GePdSi (P4/nmm, tetragonal) by PW91 -> electronic density of states near the Fermi level (within about 0.2 eV) 0.477 states/eV per atom
TaC2 (P6/mmm), on the lattice of TaB2 by LDA -> electronic density of states near the Fermi level (within about 0.2 eV) 0.480 states/eV per atom, mean Fermi velocity ⟨v_F⟩ 7.901 10⁵ m/s, ħω_p (directional average) 10.16 eV, ab-plane unscreened plasma frequency 10.35 eV, Drude plasma energy ħω_p along the c axis 9.783 eV, ρ × λ (directional average) 4.324 10⁻¹⁶ Ω m²
TiHfCN (P3m1, trigonal) by r2SCAN -> electronic density of states near the Fermi level (within about 0.2 eV) 0.344 states/eV per atom, mean Fermi velocity ⟨v_F⟩ 4.511 10⁵ m/s, ħω_p (directional average) 4.304 eV, ab-plane unscreened plasma frequency 3.609 eV, Drude plasma energy ħω_p along the c axis 5.433 eV, ρ × λ (directional average) 13.23 10⁻¹⁶ Ω m²
HfWMoC2 (R3m, rhombohedral), on the lattice of TiWMoC2 by r2SCAN -> electronic density of states near the Fermi level (within about 0.2 eV) 0.601 states/eV per atom, ħω_p (directional average) 4.706 eV, ab-plane unscreened plasma frequency 4.302 eV, Drude plasma energy ħω_p along the c axis 5.426 eV, ρ × λ (directional average) 9.235 10⁻¹⁶ Ω m², resistivity–mean free path product in the basal plane 10.50 10⁻¹⁶ Ω m²